First-principles data

We ran HSE06+D3 on silicon monoselenide (SiSe) in Cmcm and found that its net moment is 0.00 μB/atom.
We ran DFT-HSE06 on Ca$_4$(CN$_2$)N$_2$ in P2/m and found that its net moment is 0.00 μB/atom.